Simulation summary

Compound, Symmetry, Case, Method, Remark, Magnetic moment [Bohr magnetons per atom]
monoclinic MgMnF4 (magnesium manganese fluoride), C2/c, "(001) surface plane, 7.3-Å-thick slab", r²SCAN+rVV10, -, 0.83
rhombohedral MnCo4Te6 (manganese cobalt telluride), R-3, -, DFT (PBEsol), not the ground state, 0.30
Ti4Co16CuNi3, P-43m, -, DFT (PBEsol), -, 0.82
(10-10)-oriented hexagonal Yb-Fe compound YbFe2 surface, P63/mmc, 4.3-Å-thick slab, HSE06 hybrid DFT, -, 1.81
PtNi3, C2/m, "(010) surface, 7.8 Å film", DFT (PBEsol), -, 0.63
(110)-oriented tetragonal Fe-Pt compound FePt4 surface, I4/m, 13.0-Å-thick slab, TASK, -, 1.03
(100)-oriented monoclinic Mn-Pd compound Mn3Pd7 surface, C2/m, 6.8-Å-thick slab, HSE06 hybrid DFT, not the ground state, 1.53
hexagonal TaMnGe (tantalum manganese germanide), P-62m, "(10-10) surface plane, 16.7-Å-thick slab", HSE12s, doubtful: the result may owe much to the strain of another method's geometry, 1.01
Mn2Co4Ga2C (manganese cobalt gallium carbide), -, "slab cut parallel to the (101) plane, film thickness ~8 Å, plane indexed on the ordered lattice", HSE06 hybrid DFT, -, 1.33
Rb2IrO2F4, C2/m, "(110) surface, 15.5 Å film", DFT-LDA, -, 0.11
GdPtSi, I41md, -, DFT (PBEsol), -, 2.38
tetragonal Ba3ReO6 (barium rhenium oxide), I4/m, -, DFT (PBEsol), -, 0.05